Computed values

RhCo2Al4 in R-3m, No. 166; PBEsol+DMFT; calculated E_gap: 0.00 eV
CaGeI4 in C2/m, No. 12; rVV10; arithmetic mean of the Voigt and Reuss shear moduli: 9.06 GPa; Young's modulus (Voigt–Reuss–Hill average): 23.26 GPa; Poisson's ratio (Voigt–Reuss–Hill average): 0.284